At the HISS+SOC level, trigonal ordered Hf1.5Ti0.5BiP (P3m1) shows a density of states within about 0.4 eV of the Fermi level of 0.209 states/eV per atom. At the OFR2 level, HfZr3Ti4N4 (Pm) shows a density of states within about 0.4 eV of the Fermi level of 0.512 states/eV per atom.